Computed values

* α-cristobalite SiO<sub>2</sub>(101) with 4.9 single Si-OH groups per nm², reaction O-H* + VCl4 → O-VCl3* + HCl (first ligand exchange), lateral cell area of 1.63 nm²: rev-vdW-DF2//r²SCAN+rVV10 (remark: not checked against measurements) E<sub>ads</sub> before reaction (negative = bound) -0.51 eV, energy of reaction between isolated reactants and isolated products 0.05 eV, reaction energy from separated reactants to separated products, best site found -0.10 eV, reaction energy ΔE, separated reactants → adsorbed products (before desorption) -0.25 eV, energy required to desorb the gaseous product 0.30 eV
* (2×1) Ge(100) with one fluorine atom chemisorbed on each atom of the surface dimers, etch step (*Ge)2(*GeF)GeF + MeOH(g) → (*Ge)2(*GeF)Ge(OCH3) + HF(g) (MeOH replacing F), 1.28 nm² slab model: HSE06-D3(BJ)//r²SCAN+rVV10 (remark: not checked against measurements) adsorption energy E<sub>ads</sub> before reaction (negative = exothermic) -0.64 eV, E(separated products) − E(separated reactants) -0.04 eV, energy of the adsorbed products relative to the separated reactants -0.61 eV, E<sub>des</sub> of the gaseous product 0.57 eV
* hydroxylated α-Al<sub>2</sub>O<sub>3</sub>(0001) with 15.3 bridging OH/nm², reaction O-H* + NiCp2 → O-Ni(C5H5)* + CpH (first ligand exchange), lateral cell area of 1.37 nm²: HSE06-D3(BJ)//r²SCAN+rVV10 (remark: not checked against measurements) E<sub>ads</sub> before reaction (negative = bound) -0.83 eV, energy of reaction between isolated reactants and isolated products 0.96 eV, reaction energy from separated reactants to separated products, best site found -0.03 eV, reaction energy ΔE, separated reactants → adsorbed products (before desorption) 0.20 eV, energy required to desorb the gaseous product 0.76 eV
* (0001)-oriented beta-Si<sub>3</sub>N<sub>4</sub> with surface concentrations of 6.0 NH<sub>2</sub>/nm2 and 6.0 NH/nm2, reaction N-H* + Ta(NtBu)(NEt2)3 → N-Ta(NHtBu)(NEt2)3* (addition across a double bond), lateral cell size 1.50 nm²: r²SCAN+rVV10 (remark: not checked against measurements) adsorption energy E<sub>ads</sub> of the reactant (negative = exothermic) -1.02 eV, energy change on forming the product from the separated reactants 0.29 eV, reaction energy from the separated reactants to the product, at the best site found -0.56 eV
* (2×1) Si(100) with one hydrogen atom chemisorbed on each atom of the surface dimers, etch step (*Si)2(*SiH)Si• + CF4(g) → (*Si)2(*SiH)SiF + CF3(g) (the dangling bond taking F from CF4), 1.18 nm² slab model: HSE06-D3(BJ)//r²SCAN+rVV10 with a ωB97M-V cluster correction (remark: not checked against measurements) adsorption energy E<sub>ads</sub> before reaction (negative = exothermic) -0.14 eV, E(separated products) − E(separated reactants) -0.22 eV, energy of the adsorbed products relative to the separated reactants -0.34 eV, E<sub>des</sub> of the gaseous product 0.13 eV
* (100) face of β-ZrF<sub>4</sub>, ligand transfer F* + Ga(CH3)3 → CH3* + GaF(CH3)2, which hands CH3 to a top Zr atom (originally bonded to 6 F), A = 1.54 nm² per surface cell: HSE06-D3(BJ)//r²SCAN+rVV10 (remark: not checked against measurements) E<sub>ads</sub> before reaction (negative = bound) -0.83 eV, E<sub>rxn</sub>, isolated reactants to isolated products 0.98 eV, reaction energy before product desorption, relative to the separated reactants -0.89 eV, E<sub>des</sub>(product) 1.88 eV
* bare GaN(10-10), etch step SOCl2(g) → Cl (on 1 Ga) + SOCl (on 1 Ga and 1 N) (SOCl2 breaking its S-Cl bond), 0.99 nm² cell: rev-vdW-DF2//r²SCAN+rVV10 (remark: not checked against measurements) adsorption energy E<sub>ads</sub> before reaction (negative = exothermic) -0.70 eV
* (2×1) Si<sub>0.5</sub>Ge<sub>0.5</sub>(100) with one hydrogen atom chemisorbed on each atom of the surface dimers, etch step Cl2(g) → Cl (on a further Ge) + Cl (on a further Si), with the surface's Ge-Si parted (the first reaction of Cl2 near the Si-Ge dimer bond of (*GeH)(*Si)2SiH), at a site with one Si that starts bonded to H at 1.49, Si at 2.35, Si at 2.36 and Ge at 2.46 Å, 1.22 nm² cell: rev-vdW-DF2//r²SCAN+rVV10 (remark: not checked against measurements; one random arrangement of the alloy) adsorption energy E<sub>ads</sub> before reaction (negative = exothermic) -0.27 eV, energy of reaction (infinitely separated reactants to product) -2.96 eV
* bare m-ZrO<sub>2</sub>(-111) surface, ligand transfer O* + BBr3 → O-BBr2* + Br*, which hands Br to a top Zr atom (originally bonded to 6 O), A = 1.33 nm² per surface cell: ωB97M-V//r²SCAN+rVV10 (remark: not checked against measurements) E<sub>ads</sub> before reaction (negative = bound) -3.27 eV
* (NH<sub>2</sub> + H)/AlN(10-10) at a coverage of one NH<sub>2</sub> on each surface Al and one H on each surface N, reaction N-H* + ZrCl4 → N-ZrCl3* + HCl (first ligand exchange), lateral cell size 0.93 nm²: rev-vdW-DF2//r²SCAN+rVV10 (remark: not checked against measurements) adsorption energy E<sub>ads</sub> of the reactant (negative = exothermic) -1.81 eV
* amorphous Si2N2O with 1.7 NH2, 3.4 OH and 3.4 NH per nm², etch step (*O)2Si(OH)2 + H2O(g) → (*O)Si(OH)3 + *OH (H2O breaking the Si-O back bond; once the site has reacted with 1 H2O), at the Si that starts bonded to O at 1.60, O at 1.63, O at 1.63 and O at 1.63 Å, whose 1.60 Å bond breaks, 1.18 nm² cell: HSE06-D3(BJ)//r²SCAN+rVV10 (remark: not checked against measurements; one patch of a glass that a learned potential made; one site of one small amorphous model; the surface is metastable, as it has a lower form) adsorption energy E<sub>ads</sub> before reaction (negative = exothermic) -0.75 eV, reaction energy from separated reactants to product at the most favorable site found -0.96 eV